Calculated properties

PBEsol predicts that N substituting for C (site 3 of 3) in Sn5SiC6 (P31m) (1 in 18) has a ΔE_sub of -0.37 eV.